Simulation summary

Within r2SCAN meta-GGA, gallium telluride [R3m] is found to have an ordinary refractive index of 3.052 and a n (E ∥ c) of 2.653.